DFT results

According to HSE06 on r2SCAN geometries, diamond-structure Si (Fd-3m) in which Te replaces 1.56% of the atoms (N_Te = 7.7×10²⁰ cm⁻³) (periodic array of neutral dopants, at the undoped r2SCAN lattice, no spin-orbit coupling) (remark: this method missed its lab check) has a calculated change in the band gap (undoped host with as many electrons in jellium) of -0.048 eV, an optical effective mass (undoped host with as many electrons in jellium) of 0.355 m_e and a unscreened plasma energy (undoped host with as many electrons in jellium) of 2.45 eV. At the r2SCAN on r2SCAN+rVV10 geometries level, 2H-MoSe2 (P63/mmc) with Br on 1.56% of the Se sites (5.0×10²⁰ cm⁻³) (bulk layered crystal, periodic array of neutral dopants, at the undoped r2SCAN+rVV10 lattice, no spin-orbit coupling) (remark: the same calculation in HSE06 missed its lab check) shows a calculated change in the band gap (undoped host with as many electrons in jellium) of -0.002 eV. At the HSE06 on r2SCAN geometries level, diamond-structure Si (Fd-3m) in which Al replaces 0.781% of the atoms (N_Al = 3.9×10²⁰ cm⁻³) (periodic array of neutral dopants, at the undoped r2SCAN lattice, no spin-orbit coupling) (remark: this method missed its lab check) shows a calculated change in the band gap (undoped host with as many holes in jellium) of -0.006 eV, an optical effective mass (undoped host with as many holes in jellium) of 0.348 m_e and a unscreened plasma energy (undoped host with as many holes in jellium) of 1.24 eV. According to TASK on r2SCAN geometries, InGaZnO$_{4}$ in the R3m structure with 2.78% H occupancy of the O positions (dopant density 1.4×10²¹ cm⁻³) (crystal with Ga and Zn in separate layers, periodic array of neutral dopants, site beside 1 Ga and 3 Zn, at the undoped r2SCAN lattice, site symmetry m, no spin-orbit coupling) (remark: the same calculation in HSE06 missed its lab check) has a calculated change in the band gap (undoped host with as many electrons in jellium) of -0.034 eV, a rise of the absorption edge (undoped host with as many electrons in jellium) of 1.243 eV, an optical effective mass (undoped host with as many electrons in jellium) of 0.473 m_e and a unscreened plasma energy (undoped host with as many electrons in jellium) of 1.99 eV. At the HSE06 on r2SCAN geometries level, InGaZnO4 (R3m) with F on 6.25% of the O sites (3.1×10²¹ cm⁻³) (crystal with Ga and Zn in separate layers, periodic array of neutral dopants, site beside 1 Ga and 3 Zn, at the undoped r2SCAN lattice, site symmetry 3m, no spin-orbit coupling) (remark: this method missed its lab check; another form is close in energy, and other methods may prefer it) shows a calculated change in the band gap (undoped host with as many electrons in jellium) of -0.244 eV, a rise of the absorption edge (undoped host with as many electrons in jellium) of 1.878 eV, an optical effective mass (undoped host with as many electrons in jellium) of 0.610 m_e and a unscreened plasma energy (undoped host with as many electrons in jellium) of 2.63 eV. At the r²SCAN level, a 3C-SiC crystal (F-43m) with 1.5×10²¹ aluminum atoms per cubic centimeter incorporated on 3.12% of its silicon sites (periodic array of neutral dopants, at the undoped r2SCAN lattice, no spin-orbit coupling) (remark: the same calculation in HSE06 missed its lab check) shows a calculated change in the band gap (undoped host with as many holes in jellium) of 0.039 eV, an optical effective mass (undoped host with as many holes in jellium) of 0.714 m_e and a unscreened plasma energy (undoped host with as many holes in jellium) of 1.71 eV. At the LAK on r2SCAN geometries level, In-doped ZnO (P63mc, 6.25% of Zn sites substituted, 2.6×10²¹ cm⁻³) (periodic array of neutral dopants, at the undoped r2SCAN lattice, no spin-orbit coupling) (remark: the same calculation in HSE06 missed its lab check) shows a calculated change in the band gap (undoped host with as many electrons in jellium) of -0.026 eV, a rise of the absorption edge (undoped host with as many electrons in jellium) of 1.948 eV, an optical effective mass (undoped host with as many electrons in jellium) of 0.579 m_e and a unscreened plasma energy (undoped host with as many electrons in jellium) of 2.51 eV. According to r²SCAN, tin-doped In$_{2}$O$_{3}$ (Ia-3) with [Sn_In] = 1.9×10²¹ cm⁻³ (6.25% of that sublattice) (periodic array of neutral dopants, site beside 6 O, at the undoped r2SCAN lattice, site symmetry -3, no spin-orbit coupling) (remark: the same calculation in HSE06 missed its lab check; another form is close in energy, and other methods may prefer it) has a calculated change in the band gap (undoped host with as many electrons in jellium) of -0.041 eV, a rise of the absorption edge (undoped host with as many electrons in jellium) of 1.685 eV, an optical effective mass (undoped host with as many electrons in jellium) of 0.462 m_e and a unscreened plasma energy (undoped host with as many electrons in jellium) of 2.39 eV. According to r²SCAN, 4H-SiC:P (P63mc, 0.781% of Si sites, [P] = 3.8×10²⁰ cm⁻³) (periodic array of neutral dopants, site beside 4 C (quasi-cubic), at the undoped r2SCAN lattice, site symmetry 3m, no spin-orbit coupling) (remark: the same calculation in HSE06 missed its lab check; another form is close in energy, and other methods may prefer it) has a calculated change in the band gap (undoped host with as many electrons in jellium) of -0.003 eV, an optical effective mass (undoped host with as many electrons in jellium) of 0.407 m_e and a unscreened plasma energy (undoped host with as many electrons in jellium) of 1.13 eV. At the TASK on r2SCAN geometries level, In$_{2}$O$_{3}$ (cubic, Ia-3) with a substitutional Ta content of 9.5×10²⁰/cm³ (3.12% of In lattice sites) (periodic array of neutral dopants, site beside 6 O, at the undoped r2SCAN lattice, site symmetry 2, no spin-orbit coupling) (remark: the same calculation in HSE06 missed its lab check; another form is close in energy, and other methods may prefer it) shows a calculated change in the band gap (undoped host with as many electrons in jellium) of -0.107 eV, a rise of the absorption edge (undoped host with as many electrons in jellium) of 1.535 eV, an optical effective mass (undoped host with as many electrons in jellium) of 0.458 m_e and a unscreened plasma energy (undoped host with as many electrons in jellium) of 2.40 eV. According to r²SCAN, InAs (F-43m) with Cd on 3.7% of the In sites (6.6×10²⁰ cm⁻³) (periodic array of neutral dopants, at the undoped r2SCAN+rVV10 lattice, no spin-orbit coupling) (remark: the same calculation in HSE06 missed its lab check) has a calculated change in the band gap (undoped host with as many holes in jellium) of 0.012 eV, a rise of the absorption edge (undoped host with as many holes in jellium) of 0.442 eV, an optical effective mass (undoped host with as many holes in jellium) of 0.482 m_e and a unscreened plasma energy (undoped host with as many holes in jellium) of 1.37 eV. According to LAK on r2SCAN geometries, B-doped ZnO (P63mc, 6.25% of Zn sites substituted, 2.6×10²¹ cm⁻³) (periodic array of neutral dopants, at the undoped r2SCAN lattice, no spin-orbit coupling) (remark: the same calculation in HSE06 missed its lab check) has a calculated change in the band gap (undoped host with as many electrons in jellium) of -0.026 eV, a rise of the absorption edge (undoped host with as many electrons in jellium) of 1.948 eV, an optical effective mass (undoped host with as many electrons in jellium) of 0.579 m_e and a unscreened plasma energy (undoped host with as many electrons in jellium) of 2.51 eV. According to r²SCAN, B-substituted 3C-SiC (F-43m, 0.926% of the Si sublattice, dopant concentration 4.5×10²⁰ cm⁻³) (periodic array of neutral dopants, at the undoped r2SCAN lattice, no spin-orbit coupling) (remark: the same calculation in HSE06 missed its lab check) has a calculated change in the band gap (undoped host with as many holes in jellium) of 0.011 eV, an optical effective mass (undoped host with as many holes in jellium) of 0.683 m_e and a unscreened plasma energy (undoped host with as many holes in jellium) of 0.951 eV. At the r²SCAN level, heavily P-doped 4H-SiC (P6_3mc) with 2.78% substitution on the C sublattice (1.3×10²¹ cm⁻³) (periodic array of neutral dopants, site beside 4 Si (hexagonal), at the undoped r2SCAN lattice, site symmetry 3m, no spin-orbit coupling) (remark: the same calculation in HSE06 missed its lab check; another form is close in energy, and other methods may prefer it) shows a calculated change in the band gap (undoped host with as many electrons in jellium) of -0.012 eV, an optical effective mass (undoped host with as many electrons in jellium) of 0.443 m_e and a unscreened plasma energy (undoped host with as many electrons in jellium) of 2.05 eV. At the LAK on r2SCAN geometries level, diamond-structure Ge (Fd-3m) in which Sb replaces 0.781% of the atoms (N_Sb = 3.4×10²⁰ cm⁻³) (periodic array of neutral dopants, at the undoped r2SCAN lattice, no spin-orbit coupling, conduction band edge taken at L) (remark: the same calculation in HSE06 missed its lab check) shows a calculated change in the band gap (undoped host with as many electrons in jellium) of -0.004 eV. According to r2SCAN on r2SCAN+rVV10 geometries, V-substituted 2H-MoS$_{2}$ (P63/mmc, 12.5% of the Mo sublattice, 2.3×10²¹ dopants/cm³) (bulk layered crystal, periodic array of neutral dopants, at the undoped r2SCAN+rVV10 lattice, no spin-orbit coupling) (remark: the same calculation in HSE06 missed its lab check) has a calculated change in the band gap (undoped host with as many holes in jellium) of 0.022 eV, an optical effective mass (undoped host with as many holes in jellium) of 0.977 m_e and a unscreened plasma energy (undoped host with as many holes in jellium) of 1.80 eV.